First-principles data

ordered MnSe0.125Te0.875 [P3m1, no. 156] was studied in r²SCAN (remark: not the ground state; without LO-TO splitting), where its highest-frequency Γ mode without LO–TO splitting equals 229 cm^-1. Within GAM, GaTa3 [P4/mmm, no. 123] (remark: without LO-TO splitting) is found to have a highest-frequency Γ mode without LO–TO splitting of 225 cm^-1. Within PBEsol, Cl3NaV [P63/mmc, no. 194] (remark: not the ground state; doubtful: it relaxed to a cell whose proportions differ from the given one's by over 8%; without LO-TO splitting) is found to have a highest-frequency Γ mode without LO–TO splitting of 350 cm^-1. AlAs2Ga3Sb2 [P3m1, no. 156] ((11-20) in-plane biaxial strain of -1%) was studied in PET-MAD-S 1.6 (machine-learned potential) (remark: without LO-TO splitting), where its highest-frequency Γ mode without LO–TO splitting equals 373 cm^-1. Be2CdS4Zn [Pc, no. 7] (in the Be2ZnCdSe4 lattice) was studied in PBEsol (remark: without LO-TO splitting), where its highest-frequency Γ mode without LO–TO splitting equals 468 cm^-1. CoF6Mo [R-3, no. 148] was studied in r²SCAN (remark: not the ground state; doubtful: the run may have ended in a false, metastable or unconverged electronic or spin state; without LO-TO splitting), where its highest-frequency Γ mode without LO–TO splitting equals 624 cm^-1. HfS3SeZr [Cm, no. 8] was studied in rVV10 (remark: without LO-TO splitting), where its highest-frequency Γ mode without LO–TO splitting equals 304 cm^-1. gamma-titanium aluminide [P4/mmm, no. 123] (uniaxial [001] strain of -3%) was studied in BEEF-vdW (remark: without LO-TO splitting), where its highest-frequency Γ mode without LO–TO splitting equals 324 cm^-1. TaMo2Pt [P42/mmc] was studied in MACE-MPA-0 (machine-learned potential) (remark: without LO-TO splitting), where its highest-frequency Γ mode without LO–TO splitting equals 151 cm^-1. Within r²SCAN, scandium(III) sulfide [R-3c, no. 167] (remark: without LO-TO splitting) is found to have a highest-frequency Γ mode without LO–TO splitting of 349 cm^-1. AlBiSe3 [C2/m, no. 12] was studied in rVV10 (remark: without LO-TO splitting), where its highest-frequency Γ mode without LO–TO splitting equals 350 cm^-1. Within MACE-MPA-0 (machine-learned potential), N5Nb4 [I4/m, no. 87] (uniaxial [100] strain of -0.75%) (remark: without LO-TO splitting) is found to have a highest-frequency Γ mode without LO–TO splitting of 519 cm^-1. Within PBEsol, Ni2Sc3Zn [P4/mmm, no. 123] ((100) in-plane biaxial strain of -2.4%) (remark: without LO-TO splitting) is found to have a highest-frequency Γ mode without LO–TO splitting of 285 cm^-1. Within LDA, ordered CdS0.6Se0.4 [I-4m2, no. 119] (remark: without LO-TO splitting) is found to have a highest-frequency Γ mode without LO–TO splitting of 304 cm^-1. Within r²SCAN, Co3Hf5 [P4/mmm, no. 123] (remark: without LO-TO splitting) is found to have a highest-frequency Γ mode without LO–TO splitting of 191 cm^-1. Within r²SCAN, lithium metavanadate [Cm, no. 8] (remark: without LO-TO splitting) is found to have a highest-frequency Γ mode without LO–TO splitting of 1019 cm^-1. Cd7SeTe6 [R3m, no. 160] was studied in PET-OMAD-S (machine-learned potential) (remark: without LO-TO splitting), where its highest-frequency Γ mode without LO–TO splitting equals 182 cm^-1. BeCdSSe [P3m1, no. 156] was studied in PBEsol (remark: without LO-TO splitting), where its highest-frequency Γ mode without LO–TO splitting equals 514 cm^-1. ordered Cd0.5Hg0.5Se [Cm, no. 8] ((001) in-plane biaxial strain of -0.75%) was studied in r²SCAN (remark: without LO-TO splitting), where its highest-frequency Γ mode without LO–TO splitting equals 183 cm^-1. Within PET-OMat-S (machine-learned potential), Ag2LaZn3 [P6/mmm, no. 191] (remark: without LO-TO splitting) is found to have a highest-frequency Γ mode without LO–TO splitting of 185 cm^-1. BiGa2LaO6 [Imm2, no. 44] was studied in PBEsol (remark: without LO-TO splitting), where its highest-frequency Γ mode without LO–TO splitting equals 681 cm^-1. Within rVV10, ordered AuBr0.5I0.5 [P-421m, no. 113] (remark: without LO-TO splitting) is found to have a highest-frequency Γ mode without LO–TO splitting of 213 cm^-1. Within PET-OMat-S (machine-learned potential), MoRuNiAl [F-43m] (on the lattice of TiRuNiAl) (remark: without LO-TO splitting) is found to have a highest-frequency Γ mode without LO–TO splitting of 305 cm^-1. Within r²SCAN, GaMnNi2 [P4/mmm, no. 123] (in the MnIr2Ga lattice) (remark: without LO-TO splitting) is found to have a highest-frequency Γ mode without LO–TO splitting of 211 cm^-1.